Relaxed structures from a DFT study of Re on W's site at the 1/2⟨111⟩ 71° mixed dislocation in W (Im-3m)

They can include metastable forms and reference structures, such as a clean host or a free molecule. Learned potentials proposed many of the starting structures, and made any amorphous part.

The defect in the dipole's cell (ReW608), relaxed in PBEsol with the first 420 atoms held:
609
Lattice="37.532 0 -0.4553 1.2473 31.2353 0.4388 0 0 8.1959" pbc="T T T"
W 36.922 8.81 -0.157
W 33.022 10.916 -0.154
W 36.726 13.341 -0.213
W 33.29 2.059 -0.055
W 29.279 4.149 -0.1
W 21.42 4.219 -0.142
W 37.208 4.397 -0.07
W 25.363 6.362 -0.116
W 33.159 6.452 -0.11
W 17.566 6.561 -0.118
W 29.231 8.595 -0.12
W 21.526 8.669 -0.101
W 25.385 10.83 -0.106
W 17.797 11.057 -0.054
W 29.192 13.066 -0.135
W 21.614 13.177 -0.065
W 37.399 0.061 0.01
W 13.908 8.953 -0.039
W 6.756 9.249 0.12
W 10.371 11.446 0.058
W 6.653 13.708 0.131
W 2.994 11.273 0.212
W 3.523 6.744 0.343
W 3.838 2.419 0.469
W 7.911 0.322 0.568
W 7.907 4.784 0.565
W 15.943 0.062 0.672
W 11.978 2.424 0.666
W 35.546 11.012 0.735
W 35.432 15.554 0.689
W 24.043 4.155 0.781
W 31.907 4.207 0.823
W 16.131 4.413 0.751
W 27.957 6.356 0.797
W 20.171 6.474 0.792
W 35.771 6.537 0.798
W 12.288 6.76 0.789
W 24.091 8.611 0.802
W 31.803 8.641 0.783
W 16.423 8.842 0.838
W 27.934 10.818 0.79
W 20.313 10.959 0.836
W 24.13 13.098 0.822
W 31.718 13.124 0.751
W 35.968 2.169 0.872
W 12.826 11.303 0.92
W 16.62 13.393 0.892
W 16.709 17.959 0.935
W 9.076 9.259 1.008
W 9.16 13.718 0.997
W 12.926 15.843 0.955
W 9.161 18.182 1.005
W 5.337 20.39 1.029
W 12.977 20.359 0.983
W 1.452 22.523 1.033
W 9.16 22.655 1.008
W 13.052 24.835 1.013
W 5.264 24.85 1.003
W 1.271 26.945 0.972
W 9.16 27.111 1.008
W 5.193 29.272 0.968
W 13.122 29.267 1.047
W 5.451 11.428 1.072
W 1.678 13.475 1.123
W 5.385 15.907 1.051
W 1.591 18.018 1.079
W 1.912 8.925 1.174
W 2.36 4.516 1.311
W 6.277 6.861 1.318
W 2.561 0.18 1.399
W 6.558 2.53 1.437
W 37.383 29.07 1.386
W 10.575 0.283 1.526
W 37.806 20.226 1.523
W 37.581 24.701 1.46
W 14.682 2.297 1.61
W 10.719 4.663 1.593
W 34.229 13.221 1.635
W 37.92 15.684 1.569
W 26.66 4.128 1.707
W 18.784 4.309 1.671
W 34.549 4.293 1.742
W 22.768 6.404 1.702
W 30.556 6.389 1.712
W 14.949 6.658 1.708
W 26.66 8.584 1.707
W 18.968 8.748 1.732
W 34.368 8.715 1.682
W 30.483 10.849 1.685
W 22.843 10.88 1.731
W 26.659 13.057 1.709
W 11.452 9.096 1.848
W 15.3 11.17 1.795
W 19.111 13.28 1.779
W 15.421 15.735 1.838
W 7.911 11.514 1.931
W 11.654 13.638 1.864
W 7.902 15.95 1.929
W 11.69 18.141 1.892
W 15.507 20.279 1.878
W 7.886 20.421 1.924
W 4.017 22.598 1.932
W 11.729 22.629 1.912
W 7.863 24.883 1.917
W 3.912 27.032 1.891
W 11.777 27.084 1.933
W 7.839 29.327 1.903
W 4.376 9.074 2.019
W 4.16 13.613 1.998
W 4.102 18.114 1.963
W 15.78 29.173 1.978
W 0.517 11.131 2.072
W 0.861 6.637 2.158
W 35.952 31.177 2.249
W 5.245 0.282 2.342
W 1.129 2.289 2.257
W 5.096 4.655 2.27
W 9.261 2.533 2.429
W 13.256 0.18 2.469
W 17.369 2.176 2.541
W 9.531 6.867 2.54
W 36.726 13.341 2.519
W 32.94 15.429 2.542
W 36.627 17.897 2.471
W 29.279 4.149 2.632
W 21.42 4.219 2.59
W 13.451 4.529 2.555
W 25.363 6.362 2.616
W 33.159 6.452 2.622
W 17.566 6.561 2.614
W 29.231 8.595 2.612
W 21.526 8.669 2.631
W 36.922 8.81 2.575
W 25.385 10.83 2.626
W 33.022 10.916 2.578
W 29.192 13.066 2.597
W 37.399 0.061 2.742
W 33.29 2.059 2.677
W 37.208 4.397 2.662
W 13.908 8.953 2.693
W 17.797 11.057 2.678
W 21.614 13.177 2.667
W 14.137 13.515 2.74
W 17.91 15.619 2.723
W 10.371 11.446 2.79
W 10.42 15.925 2.807
W 14.206 18.062 2.78
W 6.628 18.173 2.849
W 10.435 20.409 2.82
W 6.588 22.644 2.835
W 14.294 22.57 2.815
W 2.66 24.786 2.824
W 10.456 24.877 2.831
W 6.541 27.09 2.815
W 2.529 29.18 2.769
W 10.478 29.326 2.844
W 6.756 9.249 2.852
W 2.994 11.273 2.944
W 6.653 13.708 2.863
W 2.88 15.809 2.904
W 2.798 20.323 2.869
W 14.401 27.02 2.856
W 3.523 6.744 3.075
W 3.838 2.419 3.201
W 7.911 0.322 3.3
W 7.907 4.784 3.297
W 15.943 0.062 3.404
W 11.978 2.424 3.398
W 35.432 15.554 3.421
W 24.043 4.155 3.513
W 16.131 4.413 3.483
W 27.957 6.356 3.529
W 20.171 6.474 3.524
W 35.771 6.537 3.53
W 12.288 6.76 3.521
W 24.091 8.611 3.534
W 31.803 8.641 3.515
W 27.934 10.818 3.522
W 35.546 11.012 3.467
W 31.718 13.124 3.483
W 35.968 2.169 3.604
W 31.907 4.207 3.555
W 16.423 8.842 3.57
W 20.313 10.959 3.568
W 24.13 13.098 3.554
W 16.62 13.393 3.624
W 9.076 9.259 3.741
W 12.826 11.303 3.652
W 9.16 13.718 3.729
W 12.926 15.843 3.687
W 16.709 17.959 3.667
W 9.161 18.182 3.737
W 12.977 20.359 3.715
W 9.16 22.655 3.74
W 13.052 24.835 3.745
W 5.264 24.85 3.735
W 1.271 26.945 3.704
W 9.16 27.111 3.74
W 5.193 29.272 3.7
W 5.451 11.428 3.804
W 5.385 15.907 3.783
W 1.591 18.018 3.811
W 5.337 20.39 3.761
W 1.452 22.523 3.765
W 13.122 29.267 3.779
W 1.912 8.925 3.906
W 1.678 13.475 3.855
W 2.36 4.516 4.043
W 6.277 6.861 4.05
W 2.561 0.18 4.131
W 37.383 29.07 4.118
W 6.558 2.53 4.169
W 37.581 24.701 4.192
W 10.576 0.283 4.258
W 14.682 2.297 4.342
W 10.719 4.663 4.325
W 37.92 15.684 4.301
W 37.806 20.226 4.255
W 26.66 4.128 4.439
W 18.784 4.309 4.403
W 22.768 6.404 4.434
W 30.556 6.389 4.444
W 14.949 6.658 4.44
W 26.66 8.584 4.439
W 34.368 8.715 4.414
W 30.483 10.849 4.417
W 26.659 13.057 4.441
W 34.229 13.221 4.367
W 34.549 4.293 4.474
W 18.968 8.748 4.464
W 22.843 10.88 4.463
W 15.3 11.17 4.526
W 19.111 13.28 4.511
W 11.452 9.096 4.58
W 11.655 13.638 4.596
W 15.421 15.735 4.57
W 11.69 18.141 4.624
W 15.507 20.279 4.61
W 11.729 22.629 4.644
W 7.863 24.883 4.649
W 3.912 27.032 4.623
W 7.839 29.327 4.635
W 7.911 11.514 4.663
W 4.16 13.613 4.73
W 7.902 15.95 4.661
W 4.102 18.114 4.695
W 7.886 20.421 4.656
W 4.017 22.598 4.664
W 11.777 27.084 4.665
W 15.78 29.173 4.71
W 4.376 9.074 4.751
W 0.517 11.131 4.804
W 0.861 6.637 4.89
W 1.129 2.289 4.989
W 5.096 4.655 5.002
W 35.952 31.177 4.981
W 5.245 0.282 5.074
W 13.256 0.18 5.201
W 9.261 2.533 5.161
W 36.627 17.897 5.203
W 17.369 2.176 5.273
W 21.42 4.219 5.322
W 13.451 4.529 5.287
W 25.363 6.362 5.348
W 17.566 6.561 5.346
W 9.53 6.866 5.272
W 29.231 8.595 5.344
W 36.922 8.81 5.307
W 33.022 10.916 5.31
W 29.192 13.066 5.329
W 36.726 13.341 5.251
W 32.94 15.429 5.274
W 33.29 2.059 5.409
W 29.279 4.149 5.364
W 37.207 4.397 5.394
W 33.159 6.452 5.354
W 21.526 8.669 5.363
W 13.908 8.953 5.425
W 25.385 10.83 5.358
W 17.797 11.057 5.41
W 21.614 13.177 5.399
W 37.399 0.061 5.474
W 10.371 11.446 5.522
W 14.137 13.515 5.472
W 17.91 15.619 5.455
W 10.42 15.925 5.539
W 14.206 18.062 5.511
W 14.294 22.57 5.547
W 6.541 27.09 5.547
W 2.529 29.18 5.501
W 6.756 9.249 5.584
W 6.653 13.708 5.595
W 2.88 15.809 5.636
W 6.628 18.173 5.581
W 2.798 20.323 5.601
W 10.435 20.409 5.552
W 6.588 22.644 5.567
W 2.66 24.786 5.556
W 10.456 24.877 5.563
W 14.401 27.02 5.588
W 10.478 29.326 5.576
W 2.994 11.273 5.676
W 3.523 6.744 5.807
W 3.838 2.419 5.933
W 7.911 0.322 6.032
W 7.907 4.784 6.029
W 15.943 0.062 6.136
W 11.978 2.424 6.13
W 24.043 4.155 6.245
W 16.131 4.413 6.215
W 31.803 8.641 6.246
W 35.546 11.012 6.199
W 31.718 13.124 6.215
W 35.432 15.554 6.153
W 35.968 2.169 6.336
W 31.907 4.207 6.287
W 27.957 6.356 6.261
W 20.171 6.474 6.256
W 35.771 6.537 6.262
W 12.288 6.76 6.253
W 24.091 8.611 6.266
W 16.423 8.842 6.302
W 27.934 10.818 6.254
W 20.313 10.959 6.3
W 24.13 13.098 6.286
W 12.826 11.303 6.384
W 16.62 13.393 6.356
W 12.926 15.843 6.419
W 16.709 17.959 6.399
W 12.977 20.359 6.447
W 1.271 26.945 6.436
W 5.193 29.272 6.432
W 9.076 9.26 6.472
W 5.451 11.428 6.536
W 9.16 13.718 6.46
W 5.385 15.907 6.515
W 1.591 18.018 6.543
W 9.161 18.182 6.469
W 5.337 20.39 6.493
W 1.452 22.523 6.497
W 9.16 22.655 6.472
W 13.052 24.835 6.477
W 5.264 24.85 6.467
W 9.16 27.111 6.472
W 13.122 29.267 6.511
W 1.912 8.925 6.638
W 1.678 13.475 6.587
W 2.36 4.516 6.775
W 6.277 6.861 6.782
W 2.561 0.18 6.863
W 6.558 2.53 6.901
W 37.581 24.701 6.924
W 37.383 29.07 6.85
W 10.575 0.283 6.99
W 37.92 15.684 7.033
W 37.806 20.226 6.987
W 14.682 2.297 7.074
W 18.784 4.309 7.135
W 10.719 4.663 7.057
W 34.368 8.715 7.146
W 30.483 10.849 7.149
W 34.229 13.221 7.099
W 26.66 4.128 7.171
W 34.549 4.293 7.206
W 22.768 6.404 7.166
W 30.556 6.389 7.176
W 14.949 6.658 7.172
W 26.66 8.584 7.171
W 18.968 8.748 7.196
W 22.843 10.88 7.195
W 26.659 13.057 7.173
W 19.111 13.28 7.243
W 11.452 9.096 7.312
W 15.3 11.17 7.259
W 11.654 13.638 7.328
W 15.421 15.735 7.302
W 15.507 20.279 7.342
W 7.911 11.514 7.395
W 7.902 15.95 7.393
W 4.102 18.114 7.427
W 11.69 18.141 7.356
W 7.886 20.421 7.388
W 4.017 22.598 7.396
W 11.729 22.629 7.376
W 7.863 24.883 7.381
W 3.912 27.032 7.355
W 11.777 27.084 7.397
W 15.78 29.173 7.442
W 7.839 29.327 7.367
W 4.376 9.074 7.483
W 0.517 11.131 7.536
W 4.16 13.613 7.462
W 0.861 6.637 7.622
W 1.129 2.289 7.721
W 5.096 4.655 7.734
W 35.952 31.177 7.713
W 5.245 0.282 7.806
W 13.256 0.18 7.933
W 9.261 2.532 7.893
W 36.627 17.897 7.935
W 17.369 2.176 8.005
W 13.451 4.529 8.019
W 9.531 6.866 8.004
W 32.94 15.429 8.006
W 14.137 13.515 8.204
W 17.91 15.619 8.187
W 14.206 18.062 8.244
W 2.529 29.18 8.234
W 10.42 15.925 8.271
W 6.628 18.173 8.313
W 2.798 20.323 8.333
W 10.435 20.409 8.284
W 6.588 22.644 8.299
W 14.294 22.57 8.279
W 2.66 24.786 8.288
W 10.456 24.877 8.295
W 14.401 27.02 8.32
W 6.541 27.09 8.279
W 10.478 29.326 8.308
W 2.88 15.809 8.368
W 25.342 1.912 -0.129
Re 26.266 24.395 0.188
W 22.375 26.705 0.163
W 22.565 31.058 0.246
W 26.56 28.701 0.289
W 30.723 26.583 0.445
W 30.574 30.956 0.373
W 34.691 28.95 0.457
W 35.304 20.107 0.642
W 34.96 24.602 0.556
W 20.041 2.065 0.737
W 31.66 17.626 0.715
W 31.444 22.164 0.692
W 27.98 1.911 0.812
W 27.918 15.29 0.784
W 24.167 17.603 0.848
W 27.905 19.733 0.78
W 20.4 15.504 0.875
W 20.52 20.068 0.918
W 24.364 22.139 0.857
W 16.852 22.491 0.981
W 20.877 24.58 1.004
W 17.038 26.93 1.044
W 25.101 26.577 1.128
W 21.139 28.94 1.106
W 25.246 30.956 1.19
W 29.259 28.704 1.277
W 33.258 31.059 1.316
W 29.556 24.369 1.401
W 33.459 26.722 1.404
W 33.908 22.314 1.539
W 34.142 17.763 1.59
W 30.369 19.81 1.64
W 22.698 1.971 1.668
W 30.626 1.967 1.747
W 30.435 15.332 1.662
W 26.661 17.525 1.715
W 26.746 22.006 1.696
W 22.895 15.396 1.758
W 19.201 17.846 1.821
W 22.994 19.935 1.791
W 19.398 22.396 1.874
W 23.537 24.478 1.93
W 15.65 24.765 1.922
W 19.691 26.825 1.964
W 19.878 31.176 2.044
W 23.842 28.815 2.052
W 27.909 30.915 2.147
W 27.914 26.451 2.152
W 31.981 28.819 2.246
W 36.145 26.842 2.33
W 36.43 22.428 2.416
W 32.298 24.494 2.371
W 32.826 19.966 2.501
W 25.342 1.912 2.603
W 25.401 15.315 2.638
W 29.166 17.533 2.581
W 25.45 19.801 2.65
W 29.063 21.988 2.59
W 21.684 17.723 2.704
W 21.913 22.285 2.748
W 18.023 20.182 2.767
W 18.256 24.678 2.831
W 26.292 24.381 2.907
W 22.372 26.708 2.895
W 18.452 29.062 2.905
W 26.561 28.704 3.021
W 22.565 31.057 2.979
W 30.573 30.956 3.105
W 30.722 26.582 3.177
W 34.691 28.95 3.189
W 34.96 24.602 3.288
W 31.66 17.626 3.447
W 35.304 20.107 3.374
W 31.443 22.165 3.424
W 27.98 1.911 3.544
W 20.04 2.065 3.469
W 27.918 15.291 3.516
W 27.907 19.731 3.51
W 20.4 15.504 3.607
W 24.167 17.603 3.58
W 24.369 22.144 3.589
W 20.52 20.068 3.65
W 16.852 22.491 3.713
W 20.874 24.58 3.736
W 17.038 26.929 3.776
W 21.141 28.94 3.839
W 25.105 26.573 3.857
W 25.245 30.955 3.922
W 29.261 28.706 4.011
W 33.257 31.058 4.048
W 29.548 24.373 4.132
W 33.46 26.722 4.136
W 34.142 17.763 4.322
W 33.908 22.313 4.271
W 22.699 1.97 4.4
W 30.435 15.332 4.394
W 26.661 17.525 4.447
W 30.369 19.811 4.372
W 26.741 21.989 4.434
W 30.626 1.966 4.479
W 22.895 15.396 4.49
W 22.994 19.934 4.522
W 19.201 17.846 4.553
W 19.397 22.396 4.606
W 23.538 24.477 4.662
W 15.65 24.765 4.654
W 19.69 26.826 4.695
W 23.844 28.812 4.786
W 19.878 31.176 4.775
W 27.914 26.449 4.89
W 27.909 30.916 4.879
W 31.981 28.819 4.978
W 36.43 22.428 5.148
W 32.298 24.495 5.104
W 36.144 26.842 5.061
W 32.826 19.966 5.233
W 25.342 1.912 5.335
W 29.166 17.534 5.313
W 29.062 21.988 5.324
W 25.401 15.315 5.37
W 21.684 17.723 5.436
W 25.452 19.799 5.386
W 18.023 20.182 5.499
W 21.909 22.286 5.481
W 26.292 24.378 5.648
W 18.256 24.677 5.564
W 22.374 26.704 5.63
W 18.452 29.062 5.638
W 22.565 31.058 5.71
W 26.561 28.704 5.753
W 30.573 30.955 5.838
W 30.722 26.582 5.911
W 34.691 28.95 5.921
W 34.96 24.602 6.02
W 35.304 20.107 6.106
W 20.04 2.065 6.201
W 27.919 15.291 6.248
W 31.66 17.626 6.179
W 27.908 19.729 6.245
W 31.445 22.164 6.154
W 27.98 1.911 6.276
W 20.4 15.504 6.339
W 24.167 17.603 6.312
W 24.36 22.13 6.316
W 20.52 20.068 6.382
W 16.852 22.491 6.445
W 20.87 24.58 6.469
W 17.037 26.93 6.507
W 25.107 26.577 6.593
W 21.14 28.94 6.57
W 29.26 28.706 6.743
W 25.246 30.955 6.655
W 33.258 31.059 6.78
W 29.554 24.368 6.866
W 33.46 26.722 6.868
W 33.908 22.314 7.003
W 22.699 1.971 7.132
W 30.435 15.332 7.126
W 34.142 17.763 7.054
W 30.369 19.811 7.104
W 30.626 1.966 7.211
W 22.895 15.396 7.222
W 26.661 17.525 7.18
W 26.735 22.016 7.174
W 19.201 17.846 7.285
W 22.993 19.933 7.255
W 19.397 22.396 7.339
W 23.551 24.475 7.394
W 15.65 24.765 7.386
W 19.691 26.825 7.428
W 23.843 28.814 7.517
W 19.878 31.176 7.507
W 27.905 26.432 7.626
W 27.908 30.915 7.612
W 31.981 28.819 7.71
W 32.299 24.494 7.835
W 36.144 26.842 7.794
W 36.43 22.428 7.88
W 29.166 17.533 8.045
W 32.826 19.966 7.965
W 25.401 15.315 8.102
W 25.452 19.802 8.115
W 29.065 21.981 8.052
W 21.684 17.723 8.169
W 18.023 20.182 8.231
W 21.911 22.286 8.212
W 18.255 24.678 8.296
W 18.452 29.062 8.369
